DFT results

r2SCAN+D3(BJ) gives an atomically thin sheet of Br1 O2 U1 (space group Cmcm) (2-layer) a largest atomic spin magnetic moment of 0.861 μ_B.